First-principles data

- PAt3O4 (P2/c): r²SCAN+rVV10 formation energy -1.12 eV/atom
- BaV3(PO4)2F2 (C2): r²SCAN+U formation energy -2.73 eV/atom
- ZnPt3Ni8 (P4/mmm): DFT (PBEsol) formation energy -0.12 eV/atom
- MgAg2O2 (P41212): DFT (r2SCAN) formation energy -1.24 eV/atom
- CoLuC (P4/nmm): DFT (r2SCAN) formation energy -0.17 eV/atom
- ReBr2Cl2 (P2/m): HSE06+D3 formation energy -0.51 eV/atom
- V6InSn (P4/mmm): DFT (r2SCAN) formation energy -0.05 eV/atom
- Ga2Te5 (digallium pentatelluride) (I4/m): r²SCAN+rVV10 formation energy -0.29 eV/atom
- BiSbF (P-1): r²SCAN+rVV10 formation energy -1.14 eV/atom
- GaAu3O4 (Cmmm): DFT (r2SCAN) formation energy -0.64 eV/atom
- Ni2TaTe2 (Pnma): r²SCAN+rVV10 formation energy -0.39 eV/atom
- Bi3ScAs4 (R-3m): r²SCAN+rVV10 formation energy -0.32 eV/atom
- IrBiO3 (C2/c): r²SCAN+rVV10 formation energy -1.01 eV/atom
- Mo2SrO6 (Pnma): DFT (r2SCAN) formation energy -2.47 eV/atom
- BiSb2Se5 (Pnnm): r²SCAN+rVV10 formation energy -0.29 eV/atom
- Sc2Zn3Ba3S9 (C2/c), no spin: DFT (r2SCAN) formation energy -1.83 eV/atom
- Mo7Nb5Ba9O36 (C2): DFT (PBEsol) formation energy -2.67 eV/atom
- Ga2GeO5 (P-1): DFT (r2SCAN) formation energy -1.97 eV/atom
- Ir4Si3 (P-3m1): DFT (r2SCAN) formation energy -0.59 eV/atom
- Cu2Cs3O5 (Cmcm): r²SCAN+U formation energy -1.01 eV/atom
- FeVO5P (C2/c): r²SCAN+U formation energy -2.33 eV/atom
- Z-phase TaCrN: DFT (r2SCAN) formation energy -0.82 eV/atom
- Rh2OS2 (P-3c1): r²SCAN+rVV10 formation energy -0.67 eV/atom
- B5O3N3 (Cc): DFT (r2SCAN) formation energy -1.88 eV/atom